First-principles data

We ran DFT-PBEsol on full-Heusler Co2FeAl (+1.6% biaxial strain in the (110) plane) and found that its calculated bandgap energy is 0.00 eV. We ran r2SCAN+rVV10 on C4H8N2O2Se (P-1) (-1.5% uniaxial strain along [010]) (remark: doubtful) and found that its me* is 3.86 mₑ.